DFT results

Q: What does HSE06+D3(BJ) give for HfZrTaSe6 (Cm) (on the lattice of HfZrTaS6)?
A: The calculated E_g is 0.00 eV.

Task: estimate the TASK result for Sc2FeCo3 (R-3m) (-0.8% biaxial strain in the (0001) plane).
Answer: calculated E_g 0.00 eV

Task: estimate the GGA-PBEsol result for In2O6BrCl (R3m).
Answer: calculated E_g 2.63 eV

Task: estimate the HSE06 hybrid DFT result for RhPtAl2 (Fm-3m) (on the lattice of RhNiAl2).
Answer: calculated E_g 0.00 eV

Q: What does HSE06 hybrid DFT give for ZnAl4As4S (R3m)?
A: The calculated E_g is 2.13 eV.

Task: estimate the HSE06 hybrid DFT result for Mg6SnSiNF (F-43m).
Answer: calculated E_g 0.00 eV

Task: estimate the HSE06 hybrid DFT result for MnAlSn (P4/nmm) (spins up-up-down-down).
Answer: calculated E_g 0.00 eV

Task: estimate the vdW-DF2 result for Cd3PbTe4 (Pm-3m).
Answer: calculated E_g 0.00 eV

Q: What does PBEsol+DMFT give for Ta3Nb2CrC6 (P3m1) (-4.5% uniaxial strain along [1-100], other dimensions held)?
A: The calculated E_g is 0.00 eV.

Task: estimate the PBE0 result for La3In3Se2S4 (P1) (on the lattice of Y3In3Se2S4).
Answer: calculated E_g 1.79 eV

Q: What does DFT-LDA give for ZrTi4Ir (C2/m) (+2.25% biaxial strain in the (001) plane)?
A: The calculated E_g is 0.00 eV.

Task: estimate the HSEsol result for LiFeHfTiO6 (R3).
Answer: calculated E_g 3.64 eV

Task: estimate the HSE06 hybrid DFT result for TiCoPtZn (I-4m2).
Answer: calculated E_g 0.00 eV

Q: What does PBEsol+DMFT give for CaCuO2 (Cmmm) (+3% biaxial strain in the (010) plane, other dimensions held)?
A: The calculated E_g is 1.48 eV.
In the lab, unstrained CaCuO2 (P4/mmm) shows a band gap of 1.5 eV.

Q: What does HSE06+D3(BJ) give for C10H6F6N2O2 (P-1) (at 6 GPa) (remark: doubtful: the cell isn't fully relaxed)?
A: The calculated E_g is 3.71 eV.

Task: estimate the ωB97X result for C12H4I4Se2S4 (P-1) (at 4 GPa).
Answer: calculated E_g 3.65 eV

Q: What does HSE06 hybrid DFT give for Ti5Al11 (P4mm) (+3.6% uniaxial strain along [110], other dimensions held)?
A: The calculated E_g is 0.00 eV.

Q: What does optB88-vdW give for Sn4Si3Ge (P3m1) (+1.5% biaxial strain in the (0001) plane, other dimensions held)?
A: The calculated E_g is 0.00 eV.

Q: What does N12-SX give for Y2CBrCl (P1)?
A: The calculated E_g is 1.62 eV.

Task: estimate the TASK result for Bi8SeS5Te6 (Pm).
Answer: calculated E_g 0.91 eV

Task: estimate the HSE06@PBE result for LaSn2BiO6 (R-3) (+1% uniaxial strain along [11-20]) (remark: doubtful: the k-points may have missed a band edge, or a crossing of bands).
Answer: calculated E_g 2.19 eV

Q: What does r2SCAN meta-GGA give for TiIrCu4 (F-43m) (+1.2% biaxial strain in the (001) plane)?
A: The calculated E_g is 0.00 eV.

Q: What does DFT-LDA give for Pb2SnHgS4 (P2/m)?
A: The calculated E_g is 0.00 eV.

Task: estimate the revPBE0 result for C2H9N4O4P (Cc).
Answer: calculated E_g 7.41 eV